Compound & Space group & Case & Theory & Result \\
\hline
MnP-type PdSi & - & under biaxial strain of -3% in the (001) plane, other dimensions fixed & PET-OMAD-S (machine-learned potential) & strain energy per atom 30.34 meV per atom; average in-plane normal stress (+ tensile, − compressive) -12.00 GPa \\
xenotime-type GdAsO4 & - & +2.25% [110]/[001] shear strain & PET-OMat-S (machine-learned potential) & strain energy per atom 1.153 meV per atom; σ_shear 1.164 GPa \\
tetragonal InPS4 & I-4 & +1.5% [001] uniaxial strain, lateral dimensions fixed & GGA-PBEsol & strain energy per atom 0.470 meV per atom; σ (uniaxial, tension positive) 0.480 GPa \\
Ba2HfSe4 & I4/mmm & +1% biaxial strain in the (001) plane & mBEEF & strain energy per atom 1.825 meV per atom; average in-plane normal stress (+ tensile, − compressive) 1.009 GPa \\
rhombohedral Ti2Ge5C7 & R3m & under biaxial strain of +1.2% in the (0001) plane & GGA-PBEsol & strain energy per atom 4.381 meV per atom; average in-plane normal stress (+ tensile, − compressive) 4.687 GPa \\
rhombohedral MgCd3SeTe3 & R3m & +2.4% [11-20]/[0001] shear strain & PET-OMat-S (machine-learned potential) & strain energy per atom 0.725 meV per atom; σ_shear 0.286 GPa \\
tetragonal Cd4ZnSeTe4 & I-4m2 & under biaxial strain of -2.25% in the (001) plane, other dimensions fixed & r²SCAN & strain energy per atom 10.15 meV per atom; average in-plane normal stress (+ tensile, − compressive) -2.341 GPa \\
tetragonal LiLa2AuO2Se2 & P-4m2 & under biaxial strain of +1.6% in the (001) plane & GGA-PBEsol & strain energy per atom 3.863 meV per atom; average in-plane normal stress (+ tensile, − compressive) 2.035 GPa \\
tetragonal Rb2PdF5 (rubidium palladium fluoride) & P4/mmm & under biaxial strain of +1.2% in the (100) plane & SevenNet-l3i5 (machine-learned potential) & strain energy per atom 0.994 meV per atom; average in-plane normal stress (+ tensile, − compressive) 0.623 GPa \\
orthorhombic CN & Pnnm & uniaxially strained by -0.5% along [010] & GGA-PBEsol & strain energy per atom 0.222 meV per atom; σ (uniaxial, tension positive) -2.337 GPa \\
NbIrSn & F-43m & +1.6% biaxial strain in the (001) plane & optB86b-vdW & strain energy per atom 8.183 meV per atom; average in-plane normal stress (+ tensile, − compressive) 4.162 GPa \\
trigonal SnSi5 (tin silicide) & P3m1 & under biaxial strain of +1.5% in the (0001) plane & SCAN & strain energy per atom 6.190 meV per atom; average in-plane normal stress (+ tensile, − compressive) 2.917 GPa \\
tetragonal CuInGeS4 & I-4 & under biaxial strain of +1% in the (100) plane & r²SCAN & strain energy per atom 0.938 meV per atom; average in-plane normal stress (+ tensile, − compressive) 0.662 GPa \\
orthorhombic In3Al2P3As2 & Imm2 & under biaxial strain of -2% in the (001) plane & PET-MAD-S 1.6 (machine-learned potential) & strain energy per atom 6.042 meV per atom; average in-plane normal stress (+ tensile, − compressive) -2.014 GPa \\
orthorhombic Y2AlN3 (yttrium aluminum nitride) & Immm & under biaxial strain of +2.4% in the (010) plane & GGA-PBEsol & strain energy per atom 15.84 meV per atom; average in-plane normal stress (+ tensile, − compressive) 7.964 GPa \\
rhombohedral ordered CdS0.25Se0.75 & R3m & under biaxial strain of +1% in the (0001) plane & r²SCAN & strain energy per atom 1.519 meV per atom; average in-plane normal stress (+ tensile, − compressive) 0.867 GPa \\
tetragonal Y3Ru2Ni intermetallic & P4/mmm & under biaxial strain of +2% in the (110) plane & SevenNet-0 (machine-learned potential) & strain energy per atom 4.597 meV per atom; average in-plane normal stress (+ tensile, − compressive) 1.828 GPa \\
rhombohedral MgCN2 & R-3m & +2.25% [11-20]/[1-100] shear strain & PET-OMat-S (machine-learned potential) & strain energy per atom 0.844 meV per atom; σ_shear 1.077 GPa \\
rock-salt ScN & Fm-3m & +1.5% biaxial strain in the (110) plane & LAK & strain energy per atom 7.842 meV per atom; average in-plane normal stress (+ tensile, − compressive) 7.076 GPa \\
rhombohedral PbSnSSe & R-3m & under biaxial strain of -1% in the (0001) plane & HSE & strain energy per atom 1.714 meV per atom; average in-plane normal stress (+ tensile, − compressive) -0.989 GPa \\
tetragonal Sc2RuPt intermetallic & P4/mmm & under biaxial strain of +3% in the (100) plane, other dimensions fixed & SOGGA & strain energy per atom 32.24 meV per atom; average in-plane normal stress (+ tensile, − compressive) 10.01 GPa \\
Sc6AlN7 & Immm & +1.6% biaxial strain in the (001) plane & r²SCAN & strain energy per atom 8.652 meV per atom; average in-plane normal stress (+ tensile, − compressive) 7.700 GPa \\
delta-TiN & - & under biaxial strain of +2.4% in the (111) plane & MACE-MPA-0 (machine-learned potential) & strain energy per atom 15.35 meV per atom; average in-plane normal stress (+ tensile, − compressive) 10.60 GPa \\
B2PAs & I-42d & -4.5% uniaxial strain along [110], other dimensions held & GGA-PBEsol & strain energy per atom 31.20 meV per atom; σ (uniaxial, tension positive) -18.57 GPa \\
trigonal TaTi2SiC4 & P3m1 & uniaxially strained by -2.4% along [0001] & MACE-MPA-0 (machine-learned potential) & strain energy per atom 4.204 meV per atom; σ (uniaxial, tension positive) -4.123 GPa \\
monoclinic BiSbSTe2 & Cm & uniaxially strained by +1% along [010] & rVV10 & strain energy per atom 0.520 meV per atom; σ (uniaxial, tension positive) 0.522 GPa \\
tetragonal FrTl2NbS4 (francium thallium niobium sulfide) & I-42m & uniaxially strained by -0.8% along [110] & r²SCAN & strain energy per atom 0.024 meV per atom; σ (uniaxial, tension positive) -0.030 GPa \\
monoclinic Ge3Si6C & Cm & uniaxially strained by -3% along [001] & GGA-PBEsol & strain energy per atom 10.23 meV per atom; σ (uniaxial, tension positive) -5.822 GPa \\
rhombohedral graphite (C) & R-3m & under biaxial strain of -2.4% in the (0001) plane & GFN1-xTB (tight binding) & strain energy per atom 49.63 meV per atom; average in-plane normal stress (+ tensile, − compressive) -40.80 GPa \\
trigonal GeS & P3m1 & under biaxial strain of +1% in the (0001) plane & r2SCAN+rVV10 & strain energy per atom 1.385 meV per atom; average in-plane normal stress (+ tensile, − compressive) 0.974 GPa \\
PoO2 & Fm-3m & +1% biaxial strain in the (001) plane & GGA-PBEsol & strain energy per atom 3.153 meV per atom; average in-plane normal stress (+ tensile, − compressive) 3.700 GPa \\
Ba2YAg5S6 & C2/m & +1% biaxial strain in the (010) plane & r²SCAN & strain energy per atom 1.505 meV per atom; average in-plane normal stress (+ tensile, − compressive) 1.024 GPa \\